Computed values

r2SCAN predicts that TiTa2Sn in P4/mmm has a 400–700 nm absorption cross section per volume of a sphere in water in the small-particle limit of 12 μm²/μm³ and a 700–1350 nm absorption cross section per volume of a sphere in water in the small-particle limit of 3.9 μm²/μm³.

r2SCAN gives HfZrNi in Cm, monoclinic a 400–700 nm absorption cross section per volume of a sphere in water in the small-particle limit of 14 μm²/μm³ and a 700–1350 nm absorption cross section per volume of a sphere in water in the small-particle limit of 4.2 μm²/μm³.

r2SCAN gives Sc5Pd4In in P4/mmm a 400–700 nm absorption cross section per volume of a sphere in water in the small-particle limit of 26 μm²/μm³ and a 700–1350 nm absorption cross section per volume of a sphere in water in the small-particle limit of 8.0 μm²/μm³.

r2SCAN predicts that YRh2Zn2 in P4/mbm, tetragonal has a 400–700 nm absorption cross section per volume of a sphere in water in the small-particle limit of 15 μm²/μm³ and a 700–1350 nm absorption cross section per volume of a sphere in water in the small-particle limit of 4.0 μm²/μm³.

r2SCAN gives cubic LuH2 a 400–700 nm absorption cross section per volume of a sphere in water in the small-particle limit of 6.3 μm²/μm³ and a 700–1350 nm absorption cross section per volume of a sphere in water in the small-particle limit of 34 μm²/μm³.

r2SCAN predicts that SrMgZnIn2 in I-4m2, tetragonal has a 400–700 nm absorption cross section per volume of a sphere in water in the small-particle limit of 16 μm²/μm³ and a 700–1350 nm absorption cross section per volume of a sphere in water in the small-particle limit of 7.4 μm²/μm³.

r2SCAN gives V2GaN in P6_3/mmc, hexagonal a 400–700 nm absorption cross section per volume of a sphere in water in the small-particle limit of 12 μm²/μm³ and a 700–1350 nm absorption cross section per volume of a sphere in water in the small-particle limit of 4.7 μm²/μm³.

r2SCAN gives Sr2MgTaO6 in Fm-3m, cubic a 400–700 nm absorption cross section per volume of a sphere in water in the small-particle limit of 0.74 μm²/μm³ and a 700–1350 nm absorption cross section per volume of a sphere in water in the small-particle limit of 16 μm²/μm³.